First-principles data

Crystal, Symmetry, System, Method, Result
PbSnS2, P21/c, "sheet, 3 layers", BEEF-vdW, calculated E_g (direct) 1.500 eV
(110) BaCuMnSe3 surface, "Cmcm, #63", 7.6-Å-thick slab, r2SCAN, density of states within about 0.2 eV of the Fermi energy 0.293 states/eV per atom; near-E_F spin polarization 98.59 %; maximum local spin moment 4.183 μB